Calculations on tetragonal TiNb$_2$Mn$_3$ [P4/mmm] (+1% [100] uniaxial strain) with SevenNet-l3i5 (machine-learned potential) (remark: without LO-TO splitting) yield a maximum zone-center phonon frequency (no LO-TO splitting) of 292 1/cm.
With DFT (PBEsol), we obtain for hexagonal Hf$_5$In [P-62m] (remark: without LO-TO splitting) a maximum zone-center phonon frequency (no LO-TO splitting) of 158 1/cm.
Calculations on A15 Ta3Ge [Pm-3n] with SevenNet-l3i5 (machine-learned potential) (remark: without LO-TO splitting) yield a maximum zone-center phonon frequency (no LO-TO splitting) of 198 1/cm.
With r²SCAN+D3(BJ), we obtain for δ-GaSe [P63mc] (-2% uniaxial strain along [1-100]) (remark: without LO-TO splitting) a maximum zone-center phonon frequency (no LO-TO splitting) of 313 1/cm. In experiments on unstrained GaSe (ε, P-6m2), the highest zone-centre phonon is 308 cm⁻¹ (298 K, A1' mode, Raman).